Si(001)-(2×1) with SB steps having rebonded edges and H passivation away from the reaction site, reaction SiH3CH3(g) → SiH2CH3* + H* (dissociative adsorption) at the two atoms of the upper terrace's last dimer (bare Si and bare Si), cell cross-section 4.73 nm² parallel to the surface | transition-state theory on HSE06-D3(BJ)//r2SCAN+rVV10 with a ωB97M-V cluster correction (remark: r2SCAN+rVV10 missed its lab check on barriers) | base-10 logarithm of the per-site rate (s⁻¹, per free site) of barrier crossing from the gas at 1 Torr and 400 °C 2.3 | base-10 logarithm of the per-site rate (s⁻¹, per free site) of barrier crossing from the gas at 1 Torr and 600 °C 2.2 | base-10 logarithm of the per-site rate (s⁻¹, per free site) of barrier crossing from the gas at 1 Torr and 800 °C 2.2 | base-10 logarithm of the per-site rate (s⁻¹, per free site) of barrier crossing from the gas at 1 Torr and 1000 °C 2.2 | log10 k_ads→TS (k in s⁻¹) at 400 °C 10.2 | log10 k_ads→TS (k in s⁻¹) at 600 °C 10.6
amorphous SiO2 with 4.1 OH per nm², etch step (*O)3Si(OH) + HCl(g) → (*O)2SiCl(OH) + *OH (HCl breaking the Si-O back bond), at a site where one Si atom starts bonded to O at 1.59, O at 1.61, O at 1.64, O at 1.65 Å, 1.45 nm² cell | transition-state theory on RPBE//r2SCAN+rVV10 (remark: r2SCAN+rVV10 missed its lab check on barriers; one patch of a glass that a learned potential made; one site of one small amorphous model; the surface is metastable, as it has a lower form) | log10 of the rate per empty site in s⁻¹ for gas-phase reactant at 1 Torr crossing the barrier at 25 °C -19.7 | log10 of the rate per empty site in s⁻¹ for gas-phase reactant at 1 Torr crossing the barrier at 250 °C -10.4 | log10 of the rate per empty site in s⁻¹ for gas-phase reactant at 1 Torr crossing the barrier at 600 °C -5.4 | log10 k_ads→TS (s⁻¹) at 25 °C, adsorbed state as reactant -12.0
clean Si(001)-(2×1) with a top layer of Ge, reaction SiH4(g) → SiH3* + H* (dissociative adsorption) at the two atoms of one dimer (bare Ge and bare Ge), cell cross-section 2.36 nm² parallel to the surface | transition-state theory on HSE06-D3(BJ)//r2SCAN+rVV10 (remark: r2SCAN+rVV10 missed its lab check on barriers) | base-10 logarithm of the per-site rate (s⁻¹, per free site) of barrier crossing from the gas at 1 Torr and 400 °C 1.5 | base-10 logarithm of the per-site rate (s⁻¹, per free site) of barrier crossing from the gas at 1 Torr and 600 °C 1.9 | base-10 logarithm of the per-site rate (s⁻¹, per free site) of barrier crossing from the gas at 1 Torr and 800 °C 2.3 | base-10 logarithm of the per-site rate (s⁻¹, per free site) of barrier crossing from the gas at 1 Torr and 1000 °C 2.5 | log10 k_ads→TS (k in s⁻¹) at 400 °C 7.6 | log10 k_ads→TS (k in s⁻¹) at 600 °C 8.6